Calculated properties

## CoHfNiSi$_2$ (I-4m2)
PET-OMat-S (machine-learned potential) results
G$_{Hill}$: 81.41 GPa
Hill-averaged Young's modulus: 212.0 GPa
c$_{11}$: 252.9 GPa
c$_{12}$: 124.1 GPa
c$_{13}$: 145.8 GPa
c$_{33}$: 276.1 GPa

## AgBiO$_2$ (R-3m)
PBE results
G$_{Hill}$: 19.72 GPa
Hill-averaged Young's modulus: 55.00 GPa
c$_{11}$: 114.3 GPa
c$_{12}$: 53.79 GPa
c$_{13}$: 75.36 GPa
c$_{33}$: 180.2 GPa

## Al2Ga4P2As3Sb (Cm)
GFN1-xTB (tight binding) results
G$_{Hill}$: 29.22 GPa
Hill-averaged Young's modulus: 75.95 GPa
Γ-point frequency of the computational cell's topmost phonon branch: 362.6 cm-1
mixing enthalpy with respect to Cm Ga$_6$P$_2$As$_3$Sb and Cm Al$_6$P$_2$As$_3$Sb: -29.21 meV/atom
Hill-averaged Poisson ratio: 0.300
empirically predicted hardness H$_V$: 4.412 GPa

## AlO$_3$Sc (R32)
PBEsol results
G$_{Hill}$: 105.6 GPa
Hill-averaged Young's modulus: 271.6 GPa
c$_{11}$: 377.2 GPa
c$_{12}$: 162.2 GPa
measured: AlO3Sc (perovskite, Pnma): shear modulus 140 GPa (isotropic aggregate)

## NbMoAlC (P-6m2)
PET-OMAD-S (machine-learned potential) results
G$_{Hill}$: 107.4 GPa
Hill-averaged Young's modulus: 267.1 GPa
c$_{11}$: 292.1 GPa
c$_{12}$: 91.65 GPa
c$_{13}$: 124.2 GPa
c$_{33}$: 296.3 GPa

## HfTiSi4 (Amm2)
SevenNet-l3i5 (machine-learned potential) results
G$_{Hill}$: 75.64 GPa
Hill-averaged Young's modulus: 194.0 GPa

## In$_2$NiO$_4$ spinel
PET-OMat-S (machine-learned potential) results
G$_{Hill}$: 27.83 GPa
Hill-averaged Young's modulus: 78.19 GPa
c$_{11}$: 145.1 GPa
c$_{12}$: 132.6 GPa
c$_{44}$: 65.74 GPa
Γ-point frequency of the computational cell's topmost phonon branch: 558.8 cm-1

## As$_2$FePdSe$_2$ (P2$_1$)
PBEsol results
G$_{Hill}$: 84.51 GPa
Hill-averaged Young's modulus: 209.6 GPa
Hill-averaged Poisson ratio: 0.240
longitudinal sound velocity v$_l$ (polycrystalline): 5.628 km/s
v$_t$ (polycrystal): 3.292 km/s

## C$_3$NbTaV (Imm2)
PET-OMat-S (machine-learned potential) results
G$_{Hill}$: 173.0 GPa
Hill-averaged Young's modulus: 432.0 GPa

## HfN$_3$TiZr (Imm2)
SevenNet-0 (machine-learned potential) results
G$_{Hill}$: 107.7 GPa
Hill-averaged Young's modulus: 287.0 GPa
Hill-averaged Poisson ratio: 0.332
longitudinal sound velocity v$_l$ (polycrystalline): 6.975 km/s
v$_t$ (polycrystal): 3.497 km/s
θ$_D$ from the mean sound velocity: 520.4 K

## AlTaO4 (C2/m)
MACE-MPA-0 (machine-learned potential) results
G$_{Hill}$: 76.69 GPa
Hill-averaged Young's modulus: 200.3 GPa
Hill-averaged Poisson ratio: 0.306
longitudinal sound velocity v$_l$ (polycrystalline): 6.668 km/s
v$_t$ (polycrystal): 3.525 km/s
θ$_D$ from the mean sound velocity: 509.7 K

## BaPbZr2O6 (Pmm2)
PBE results
G$_{Hill}$: 64.42 GPa
Hill-averaged Young's modulus: 165.4 GPa
Hill-averaged Poisson ratio: 0.284

## CrMoO$_5$S (Pm)
PET-OMat-S+D3(BJ) (machine-learned potential) results
G$_{Hill}$: 10.13 GPa
Hill-averaged Young's modulus: 25.86 GPa
Hill-averaged Poisson ratio: 0.277

## PbSi$_2$Sn (P3m1)
PET-OMAD-S (machine-learned potential) results
G$_{Hill}$: 25.52 GPa
Hill-averaged Young's modulus: 65.85 GPa
c$_{11}$: 86.83 GPa
c$_{12}$: 38.94 GPa
c$_{13}$: 28.69 GPa
c$_{33}$: 104.6 GPa

## AgCu$_3$Li$_4$S$_4$ (I-42m)
PET-OMAD-S (machine-learned potential) results
G$_{Hill}$: 30.65 GPa
Hill-averaged Young's modulus: 80.17 GPa
Γ-point frequency of the computational cell's topmost phonon branch: 443.8 cm-1
mixing enthalpy with respect to P42/mmc LiCuS and P42/mmc LiAgS: 2.772 meV/atom

## chalcopyrite As$_2$MgSi
PBEsol results
G$_{Hill}$: 27.03 GPa
Hill-averaged Young's modulus: 70.85 GPa
c$_{11}$: 99.40 GPa
c$_{12}$: 45.32 GPa
c$_{13}$: 52.94 GPa
c$_{33}$: 67.60 GPa

## MgZnIn4O8 (F-43m)
r2SCAN results
G$_{Hill}$: 64.56 GPa
Hill-averaged Young's modulus: 169.7 GPa
mixing enthalpy with respect to Fd-3m MgIn$_2$O$_4$ and Fd-3m ZnIn$_2$O$_4$: -0.912 meV/atom
Hill-averaged Poisson ratio: 0.314
longitudinal sound velocity v$_l$ (polycrystalline): 6.149 km/s
v$_t$ (polycrystal): 3.200 km/s

## O$_6$SiSnTi (P1)
MACE-MPA-0 (machine-learned potential) results
G$_{Hill}$: 14.27 GPa
Hill-averaged Young's modulus: 35.34 GPa
Γ-point frequency of the computational cell's topmost phonon branch: 917.6 cm-1
mixing enthalpy with respect to C2 SnSi$_2$O$_6$ and C2 SnTi$_2$O$_6$: 6.857 meV/atom
Hill-averaged Poisson ratio: 0.239
longitudinal sound velocity v$_l$ (polycrystalline): 3.610 km/s

## Zn3SSeTe (P3m1)
PET-OMat-S (machine-learned potential) results
G$_{Hill}$: 24.56 GPa
Hill-averaged Young's modulus: 63.81 GPa
c$_{11}$: 90.29 GPa
c$_{12}$: 33.93 GPa
c$_{13}$: 32.34 GPa
c$_{33}$: 98.56 GPa

## MgZn3Si4N8 (R-3m)
SevenNet-l3i5 (machine-learned potential) results
G$_{Hill}$: 79.30 GPa
Hill-averaged Young's modulus: 214.8 GPa
c$_{11}$: 507.2 GPa
c$_{12}$: 197.6 GPa
c$_{13}$: 102.1 GPa
c$_{33}$: 426.5 GPa

## Fe$_2$NiPt (C2/m)
PET-OMat-S (machine-learned potential) results
G$_{Hill}$: 77.49 GPa
Hill-averaged Young's modulus: 201.3 GPa
Hill-averaged Poisson ratio: 0.299
longitudinal sound velocity v$_l$ (polycrystalline): 4.756 km/s
v$_t$ (polycrystal): 2.546 km/s
θ$_D$ from the mean sound velocity: 362.9 K

## ordered Sc$_{0.5}$Al$_{0.5}$N (Pmmn)
PBEsol results
G$_{Hill}$: 163.9 GPa
Hill-averaged Young's modulus: 397.8 GPa
Hill-averaged Poisson ratio: 0.213
longitudinal sound velocity v$_l$ (polycrystalline): 10.31 km/s
v$_t$ (polycrystal): 6.228 km/s
θ$_D$ from the mean sound velocity: 957.4 K

## L12 Au$_3$Pt
PET-OMAD-S (machine-learned potential) results
G$_{Hill}$: 27.72 GPa
Hill-averaged Young's modulus: 79.25 GPa
enthalpy of mixing ΔH$_{mix}$ with respect to pure Fm-3m platinum and Fm-3m gold: 30.22 meV/atom
Hill-averaged Poisson ratio: 0.429
longitudinal sound velocity v$_l$ (polycrystalline): 3.355 km/s
v$_t$ (polycrystal): 1.179 km/s

## Ru$_2$ScSi$_2$Ta (Pmn2$_1$)
PET-OMat-S (machine-learned potential) results
G$_{Hill}$: 83.75 GPa
Hill-averaged Young's modulus: 219.5 GPa
Hill-averaged Poisson ratio: 0.310
longitudinal sound velocity v$_l$ (polycrystalline): 5.920 km/s
v$_t$ (polycrystal): 3.104 km/s
θ$_D$ from the mean sound velocity: 415.3 K

## O$_6$SnTi$_2$ (C222)
rigid-ion Morse (force field) results
G$_{Hill}$: 12.91 GPa
Hill-averaged Young's modulus: 36.82 GPa
Γ-point frequency of the computational cell's topmost phonon branch: 947.1 cm-1

## CdTe
PBE results
G$_{Hill}$: 13.80 GPa
Hill-averaged Young's modulus: 36.69 GPa
c$_{11}$: 47.16 GPa
c$_{12}$: 30.23 GPa
c$_{44}$: 19.14 GPa
Hill-averaged Poisson ratio: 0.330
measured: shear modulus 14.2 GPa, Young's modulus 37.3 GPa, C11 53.3 GPa (single crystal, 293 K, ultrasonic), C12 37.4 GPa (293 K), C44 19.6 GPa (zinc blende), Poisson's ratio 0.41 (zincblende)

## AlN$_6$Sc$_3$Y$_2$ (P3m1)
SevenNet-0+D3(BJ) (machine-learned potential) results
G$_{Hill}$: 95.43 GPa
Hill-averaged Young's modulus: 247.6 GPa
c$_{11}$: 317.6 GPa
c$_{12}$: 151.4 GPa
c$_{13}$: 133.7 GPa
c$_{33}$: 358.2 GPa

## AlInGa2O6 (R3)
MACE-MPA-0 (machine-learned potential) results
G$_{Hill}$: 82.62 GPa
Hill-averaged Young's modulus: 215.9 GPa
Γ-point frequency of the computational cell's topmost phonon branch: 644.2 cm-1
mixing enthalpy with respect to R3c InGaO$_3$ and R3c AlGaO$_3$: 19.31 meV/atom
Hill-averaged Poisson ratio: 0.307
longitudinal sound velocity v$_l$ (polycrystalline): 7.013 km/s

## Al2In2P2AsSb (Pm)
PET-OMat-S+D3(BJ) (machine-learned potential) results
G$_{Hill}$: 30.29 GPa
Hill-averaged Young's modulus: 78.19 GPa
Γ-point frequency of the computational cell's topmost phonon branch: 407.9 cm-1
mixing enthalpy with respect to Pm In$_4$P$_2$AsSb and Pm Al$_4$P$_2$AsSb: 12.84 meV/atom
Hill-averaged Poisson ratio: 0.291
empirically predicted hardness H$_V$: 4.574 GPa

## Al$_4$CoNiRu$_2$ (Cmmm)
PET-OMat-S (machine-learned potential) results
G$_{Hill}$: 98.85 GPa
Hill-averaged Young's modulus: 249.5 GPa
Hill-averaged Poisson ratio: 0.262

## Cd$_6$MgS$_3$Se$_5$Zn (Cm)
PET-OMat-S (machine-learned potential) results
G$_{Hill}$: 17.09 GPa
Hill-averaged Young's modulus: 45.92 GPa
Γ-point frequency of the computational cell's topmost phonon branch: 330.0 cm-1
mixing enthalpy with respect to Cm Mg$_2$Cd$_6$S$_3$Se$_5$ and Cm Zn$_2$Cd$_6$S$_3$Se$_5$: -0.309 meV/atom
Hill-averaged Poisson ratio: 0.344
longitudinal sound velocity v$_l$ (polycrystalline): 3.876 km/s

## As$_3$GaIn$_4$P$_2$ (Imm2)
PBE results
G$_{Hill}$: 29.61 GPa
Hill-averaged Young's modulus: 75.20 GPa
Hill-averaged Poisson ratio: 0.270
empirically predicted hardness H$_V$: 4.471 GPa
longitudinal sound velocity v$_l$ (polycrystalline): 4.339 km/s
v$_t$ (polycrystal): 2.436 km/s